{"compound": "hydroxylated m-ZrO2(-111) surface (4.5 bridging OH/nm²)", "system": "tetrakis(dimethylamido)zirconium adsorbed on a full inhibitor layer of butanethiol (bound by BuSH + OH* → C4H9S* + H2O; 3.0 per nm²), 1.33 nm² supercell", "method": "r²SCAN+rVV10", "minimum Zr(molecule)–S(inhibitor) distance [angstrom]": 2.84, "shortest distance from the molecule's N to the surface's Zr [angstrom]": 2.45, "z(Zr, precursor) − z(top heavy atom, undisturbed layer) [angstrom]": -1.8, "net charge of the adsorbed molecule by Bader charge analysis [e]": 0.03}